DFT results

SnHg$_4$Se$_5$ [No. 82] was studied in AM05 (remark: doubtful: it includes the strain energy of another functional's geometry), where its E$_f$ equals -0.20 eV atom⁻¹.